Simulation summary

rock-salt NbN (100) deposited on rhombohedral BaTiO3 (11-20) / r2SCAN+rVV10 / shortest distance across: 2.00 Å / interface dipole: -0.56 eV